| Crystal | System | Functional | Remark | Mean nearest-neighbor distance of Mg [Å] | Displacement of Mg from the lattice site [Å] | Mean nearest-neighbor distance of the replaced atom in the undoped host [Å] |
|---|---|---|---|---|---|---|
| Al-site-doped AlSb (F-43m) with 5.4×10²⁰ Mg atoms per cm³ (3.12% of that sublattice) | neutral impurity under periodic boundary conditions, site-symmetry group -43m, cell constrained to the undoped r2SCAN+rVV10 lattice | r2SCAN meta-GGA | not checked against measurements | 2.746 | 0.00 | 2.667 |